Simulation summary

Q: What does binary-encounter-Bethe (BEB) theory on G0W0 levels//ωB97X-D3(BJ) give for gaseous SiHFBr (name: bromofluorosilyl radical) (remark: not checked against measurements)?
A: The total electron-impact ionization cross section at 70 eV is 8.48 Å², the total electron-impact ionization cross section at 100 eV is 8.17 Å², the total electron-impact ionization cross section at 200 eV is 6.42 Å², the total electron-impact ionization cross section at 500 eV is 3.75 Å² and the total electron-impact ionization cross section at 1000 eV is 2.27 Å².

Q: What does harmonic transition-state theory on RPBE//rev-vdW-DF2 give for the reaction Si3H8* + Cl* → SiH3SiH2SiH2* + HCl* on Si-terminated PtSi(011) (axes b < a < c) precovered with 6.3 Cl per nm² (1.58 nm² cell)?
A: The log10 k_b (s⁻¹ per site, unit coverages) at 300 °C is -6.9.

Task: estimate the r2SCAN+rVV10 result for MoO2Cl2 adsorbed on graphite(0001) (coverage 0.77 per nm², intact).
Answer: deformation energy of the surface 0.00 eV, distortion energy of the adsorbate, E_dist,ads 0.00 eV, E_int between the deformed adsorbate and surface -0.44 eV, non-local van der Waals contribution to the adsorption energy -0.32 eV, ΔE_ZPE on adsorption 0.01 eV and harmonic wavenumber of the highest-frequency adsorbate mode 1024 cm-1

Task: estimate the RPBE//rev-vdW-DF2 result for the reaction SiH3N(CH3)2* → N(CH3)2* + SiH3* on Si-terminated TaSi2(10-12) precovered with 11.8 Si per nm² (1.53 nm² cell) (remark: not checked against measurements).
Answer: energy change of the surface reaction, each species adsorbed on its own -0.95 eV

Q: What does DFT (r2SCAN) give for Bi-doped ZnO (P63mc, 2.78% of Zn sites substituted, 1.2×10²¹ cm⁻³) (periodic neutral impurities, r2SCAN lattice of the undoped host) (remark: not checked against measurements)?
A: The Δ_SOC(E_F − E_C) for the undoped host with rigid bands at the same electron concentration n is 0.001 eV.

Q: What does r2SCAN on HSE06 geometries give for a complex of a magnesium substitutional on aluminum and a fluorine substitutional on oxygen in alpha-Al2O3 (No. 167) (charge -1, spin 1/2, about C1 symmetry, nucleus: O with 4 Al at 1.82 to 2.04 Å, 2.04 Å from the atom with the most spin) (remark: this charge is never the stable one)?
A: The electric quadrupole interaction constant eQV_zz/h of O-17 is 2.18 MHz and the spin density integrated over the atom's Voronoi cell is 0.098 electrons.

Task: estimate the DFT (r2SCAN) result for a germanium substitutional on zirconium in zircon-type ZrSiO4.
Answer: germanium Bader net charge at a total defect charge of +2 2.58 e, germanium Bader net charge at a total defect charge of 0 2.54 e and germanium Bader net charge at a total defect charge of -2 1.49 e

Q: What does rev-vdW-DF2 give for the reaction cyclo[CH(SiH2)CHCHCHCH]* → (Cp)* + SiH2* on Mo/Si-terminated tetragonal MoSi2(110) (remark: not checked against measurements)?
A: The energy change of the surface reaction, each species adsorbed on its own is 0.12 eV.